Simulation summary

GaMn₃O₆ (Ia3̄, #206) was studied in r²SCAN with the gap of HSE06, with independent particles, where its film's extinction coefficient k at 193 nm equals 1.09 and its film's refractive index n at 193 nm equals 2.51.
Mg₃Se₄ (P3̄m1, #164) was studied in r²SCAN+rVV10 with the gap of HSE06, with independent particles, where its film's extinction coefficient k at 193 nm equals 1.66 and its film's refractive index n at 193 nm equals 2.88.
Within r²SCAN with the gap of HSE06, with independent particles, SnNa₂S₃ (C2/m, #12) is found to have a film's extinction coefficient k at 193 nm of 2.01 and a film's refractive index n at 193 nm of 2.83.
Within r²SCAN with the gap of HSE06, with independent particles, Ba3GaN3HF (P-1) is found to have a film's extinction coefficient k at 193 nm of 1.05 and a film's refractive index n at 193 nm of 2.16.
Within r²SCAN+rVV10, with independent particles, Cu3GeS4 (Pmn21) is found to have a film's extinction coefficient k at 193 nm of 1.64 and a film's refractive index n at 193 nm of 2.30.
Within r²SCAN with the gap of HSE06, with independent particles, NbGaO₄ (P2/c, #13) is found to have a film's extinction coefficient k at 193 nm of 1.45 and a film's refractive index n at 193 nm of 2.53.
Within r²SCAN, with independent particles, Mo₃O₃N (P6₃/m, #176) is found to have a film's extinction coefficient k at 193 nm of 1.31 and a film's refractive index n at 193 nm of 2.33.
Sn₄Pt₄Hf₃Lu (P4̄3m, #215) was studied in r²SCAN, with independent particles, where its film's extinction coefficient k at 193 nm equals 2.50, its film's refractive index n at 193 nm equals 1.97 and its thickness for an optical density of 3 at 193 nm equals 42 nm.
As₂O₂S (P2₁/c, #14) was studied in r²SCAN+rVV10 with the gap of HSE06, with independent particles, where its film's extinction coefficient k at 193 nm equals 1.46 and its film's refractive index n at 193 nm equals 2.45.
Within r²SCAN, with independent particles, Ag6Sn (R-3m) is found to have a film's extinction coefficient k at 193 nm of 1.30 and a film's refractive index n at 193 nm of 1.09.
Within r²SCAN+U with the gap of HSE06, with independent particles, CuTiO3 (Imm2) is found to have a film's extinction coefficient k at 193 nm of 1.46 and a film's refractive index n at 193 nm of 1.92.
Within r²SCAN with the gap of HSE06, with independent particles, TaTiAlO₆ (P4₂nm, #102) is found to have a film's extinction coefficient k at 193 nm of 0.88 and a film's refractive index n at 193 nm of 2.33.
Pb10Hf3Sn7O30 (R3) was studied in r²SCAN+rVV10 with the gap of HSE06, with independent particles, where its film's extinction coefficient k at 193 nm equals 1.34 and its film's refractive index n at 193 nm equals 2.87.
Within r²SCAN, with independent particles, Ni₃P (I4̄, #82) is found to have a film's extinction coefficient k at 193 nm of 1.56 and a film's refractive index n at 193 nm of 1.97.
BiY₂La₇P₆S₂ (R3̄, #148) was studied in r²SCAN, with independent particles, where its film's extinction coefficient k at 193 nm equals 2.01, its film's refractive index n at 193 nm equals 1.94 and its thickness for an optical density of 3 at 193 nm equals 53 nm.
ThOTe (P4/nmm, #129) was studied in r²SCAN+rVV10 with the gap of HSE06, with independent particles, where its film's extinction coefficient k at 193 nm equals 1.68 and its film's refractive index n at 193 nm equals 2.13.
Ir₄BaB₄ (P4₂/n, #86) was studied in r²SCAN, with independent particles, where its film's extinction coefficient k at 193 nm equals 1.70, its film's refractive index n at 193 nm equals 1.97 and its thickness for an optical density of 3 at 193 nm equals 62 nm.
Within r²SCAN with the gap of HSE06, with independent particles, Nb₃La₃Sr₂O₁₄ (C2, #5) is found to have a film's extinction coefficient k at 193 nm of 1.14.
Mg3N2 (Ia-3) was studied in r²SCAN with the gap of HSE06, with independent particles, where its film's extinction coefficient k at 193 nm equals 1.36 and its film's refractive index n at 193 nm equals 2.17.
Within r²SCAN, with independent particles, NiCo₃Si₈ (Pm3̄m, #221) is found to have a film's extinction coefficient k at 193 nm of 2.82, a film's refractive index n at 193 nm of 2.46 and a thickness for an optical density of 3 at 193 nm of 36 nm.
Within r²SCAN+rVV10 with the gap of HSE06, with independent particles, Bi3SbTe6 (P21/m) is found to have a film's extinction coefficient k at 193 nm of 1.45 and a film's refractive index n at 193 nm of 1.01.
Cd₁₅Nd₄S₂₁ (P31m, #157) was studied in r²SCAN with the gap of HSE06, with independent particles, where its film's extinction coefficient k at 193 nm equals 1.27 and its film's refractive index n at 193 nm equals 2.34.
NiAs-type SnIr was studied in r²SCAN, with independent particles, where its film's extinction coefficient k at 193 nm equals 2.48, its film's refractive index n at 193 nm equals 1.65 and its thickness for an optical density of 3 at 193 nm equals 43 nm.
Os₃ReBaSi₄ (Cm, #8) was studied in r²SCAN, with independent particles, where its film's extinction coefficient k at 193 nm equals 1.92, its film's refractive index n at 193 nm equals 1.95 and its thickness for an optical density of 3 at 193 nm equals 55 nm.
alpha-Fe₂O₃ was studied in r²SCAN with the gap of HSE06, with independent particles, where its film's extinction coefficient k at 193 nm equals 1.51 and its film's refractive index n at 193 nm equals 1.76.
Within r²SCAN, with independent particles, IrHfAs (Pnma, #62) is found to have a film's extinction coefficient k at 193 nm of 1.93, a film's refractive index n at 193 nm of 2.45 and a thickness for an optical density of 3 at 193 nm of 53 nm.
Within r²SCAN, with independent particles, GeIrTe (P213) is found to have a film's extinction coefficient k at 193 nm of 2.33, a film's refractive index n at 193 nm of 1.64 and a thickness for an optical density of 3 at 193 nm of 46 nm.
Within r²SCAN, with independent particles, Ru₂PrSi₂ (I4/mmm, #139) is found to have a film's extinction coefficient k at 193 nm of 1.76, a film's refractive index n at 193 nm of 2.25 and a thickness for an optical density of 3 at 193 nm of 59 nm.
Within r²SCAN with the gap of HSE06, with independent particles, Na2SnS2F2 (R-3m) is found to have a film's extinction coefficient k at 193 nm of 1.44 and a film's refractive index n at 193 nm of 2.43.
Within r²SCAN with the gap of HSE06, with independent particles, SiSe₂ (I4̄, #82) is found to have a film's extinction coefficient k at 193 nm of 1.48 and a film's refractive index n at 193 nm of 2.21.
Within r²SCAN with the gap of HSE06, with independent particles, BiDy₂PrCs₄SeS₇ (P3m1, #156) is found to have a film's extinction coefficient k at 193 nm of 1.15 and a film's refractive index n at 193 nm of 2.31.
rhombohedral ZrPbO₃ (R3c, #161) was studied in r²SCAN with the gap of HSE06, with independent particles, where its film's extinction coefficient k at 193 nm equals 1.72 and its film's refractive index n at 193 nm equals 3.08.